Simulation summary

RPBE on rescaled r2SCAN geometries predicts that the F–F solute pair (both atoms on Cu lattice sites) in Cu (copper) [Fm-3m] (108-site supercell) (remark: the same calculation in r2SCAN missed its lab check on indium's pairs in Cu and Ag; the two sharing one site, which wasn't tried, may be lower) has a binding energy of the lowest-energy configuration found (positive = attractive) of 0.469 eV.

RPBE on r2SCAN+rVV10 geometries gives one Fe atom on free-standing pristine monolayer 1T-SnS2 (remark: the same calculation in r2SCAN+rVV10 missed its lab check) a binding strength at the deepest site, measured from the isolated atom (positive if bound) of 3.14 eV and an energy of the transition state for crossing the sheet, with the free atom as zero of -1.30 eV.

RPBE on rescaled r2SCAN geometries predicts that the C_i–C_i defect pair in CuAl2 (copper dialuminide) [I4/mcm] (θ phase structure, 96-site supercell, 3.21 Å apart, sharing 2 host neighbours, each C beside 5 Al) (remark: not checked against measurements) has an E_bind (> 0 attractive, < 0 repulsive) of 0.402 eV.

RPBE on r2SCAN+rVV10 geometries gives one Al atom on unsupported monolayer h-BN with a di-vacancy defect (remark: the same calculation in r2SCAN+rVV10 missed its lab check) a binding strength at the deepest site, measured from the isolated atom (positive if bound) of 7.00 eV and a relative energy of the deepest site (zero: adatom on pristine sheet) of -7.04 eV.

r2SCAN+rVV10 gives Zn (single atom) / free-standing pristine 1L 1T-HfS2 (remark: this method missed its lab check) a binding strength at the deepest site, measured from the isolated atom (positive if bound) of 0.18 eV and an adsorption energy at the most stable site relative to bulk Zn, negative if more stable than the bulk of 1.51 eV.

HSE06+rVV10 on r2SCAN+rVV10 geometries gives Cu (single atom) / free-standing pristine 1L 1T-HfS2 (remark: the same calculation in r2SCAN+rVV10 missed its lab check) a binding strength at the deepest site, measured from the isolated atom (positive if bound) of 2.40 eV.

r2SCAN+rVV10 gives one Y atom on a substrate-free 1T-PtS2 single layer with an isolated S vacancy in the upper atomic plane of S (remark: this method missed its lab check) a binding strength at the deepest site, measured from the isolated atom (positive if bound) of 6.82 eV, an energy of the transition state for crossing the sheet, with the free atom as zero of -4.68 eV, an adsorption energy at the most stable site relative to bulk Y, negative if more stable than the bulk of -2.48 eV, a relative energy of the pass-through transition state (zero: Y atom in its bulk) of -0.34 eV, a relative energy of the deepest site (zero: adatom on pristine sheet) of -1.98 eV and a transition-state energy for passing through the sheet, relative to an adatom on the pristine sheet of 0.16 eV.

rev-vdW-DF2 on r2SCAN+rVV10 geometries predicts that lone rhenium adatom on suspended monolayer graphene with a subnanometre one-ring pore (six C atoms removed) whose 6 edge atoms are each capped by one hydrogen atom (remark: the same calculation in r2SCAN+rVV10 missed its lab check; a second code binds it more weakly; a lower state that displaces an atom of the sheet isn't counted) has a binding strength at the deepest site, measured from the isolated atom (positive if bound) of 0.55 eV.

HSE06+rVV10 on r2SCAN+rVV10 geometries gives single Au adatom on a free-standing h-BN monolayer containing a single B vacancy (remark: the same calculation in r2SCAN+rVV10 missed its lab check) a binding strength at the deepest site, measured from the isolated atom (positive if bound) of 3.84 eV, an energy of the transition state for crossing the sheet, with the free atom as zero of -3.01 eV, a relative energy of the deepest site (zero: adatom on pristine sheet) of -3.52 eV and a transition-state energy for passing through the sheet, relative to an adatom on the pristine sheet of -2.69 eV.

HSE06+rVV10 on r2SCAN+rVV10 geometries predicts that single Ta atom on freestanding 1H-MoTe2 monolayer with an Te divacancy formed by removing the top and bottom Te atoms of one column (remark: the same calculation in r2SCAN+rVV10 missed its lab check) has a binding strength at the deepest site, measured from the isolated atom (positive if bound) of 7.31 eV, an energy of the transition state for crossing the sheet, with the free atom as zero of -6.32 eV, a relative energy of the deepest site (zero: adatom on pristine sheet) of -4.90 eV and a transition-state energy for passing through the sheet, relative to an adatom on the pristine sheet of -3.91 eV.

RPBE on rescaled r2SCAN geometries gives the Al–O complex, with Al substituting for Si and O sitting off-center in the Ni vacancy, in NiSi (nickel monosilicide) [Pnma] (MnP type structure, 96-site supercell, 1.81 Å apart, on lattice sites 2.36 Å apart, sharing no host neighbours, O beside 2 Si) (remark: not checked against measurements; may include binding to the vacancy beside O) an E_bind (> 0 attractive, < 0 repulsive) of 0.269 eV.

r2SCAN+rVV10 predicts that single Rh adatom on a free-standing pristine hexagonal SiO2 bilayer (remark: this method missed its lab check) has a binding strength at the deepest site, measured from the isolated atom (positive if bound) of 0.81 eV, an energy of the transition state for crossing the sheet, with the free atom as zero of -0.51 eV, an adsorption energy at the most stable site relative to bulk Rh, negative if more stable than the bulk of 4.97 eV and a relative energy of the pass-through transition state (zero: Rh atom in its bulk) of 5.28 eV.